Sr2OsH6 in Fm-3m | r2SCAN | volumetric mass density 5.58 g cm⁻³ | energy above the lowest-energy combination of other phases -191 meV/atom | cohesion energy 3.55 eV/atom